formula, space group, theory, remark, energy of formation [eV per atom], measured
Cr3MnS4, P2/m, DFT-r2SCAN, not the ground state; doubtful: it includes the strain energy of another functional's geometry, -0.70, -
SnSi3, C2, DFT-PBE, -, 0.25, -
Hg2SeTe, R3m, r2SCAN+rVV10, -, -0.18, -
Al6PAs5, P3m1, DFT-PBEsol, -, -0.45, -
ZrPtGe2Si2, C2, MACE-MPA-0 (machine-learned potential), -, -0.24, -
Pb2ZrTiO6, Fm-3m, AM05, doubtful: it includes the strain energy of another functional's geometry, -2.46, -
CoNiAl2, P4/mmm, DFT-PBE, -, -0.61, -
KCl, F-43m, PBEsol+D3, -, -1.95, "KCl (sylvite, Fm-3m): formation enthalpy -2.259 eV/atom (298 K)"
Ge2Ga2Te5, P-3m1, PET-OMAD-S (machine-learned potential), doubtful: it includes the strain energy of another functional's geometry, -0.14, -
CsAlH4 (caesium aluminium hydride), I-4m2, DFT (LDA), doubtful: it includes the strain energy of another functional's geometry, -0.25, "CsAlH4 (phase not stated): formation enthalpy -164.8 kJ/mol, or -0.2847 eV/atom (single crystal)"
MoNiSi, F-43m, revPBE, -, 0.02, -
W2Si, Ibam, DFT-PBE, -, -0.14, -
Mn2Co3Ni3, P4mm, SevenNet-0 (machine-learned potential), -, -0.01, -
TaNbP2, Cm, DFT-PBE, -, -0.99, -
Ge6SiC5, Cm, DFT (LDA), doubtful: it includes the strain energy of another functional's geometry, 0.70, -
Mn2FeCo, P4/mmm, PBE+rVV10L, -, 0.04, -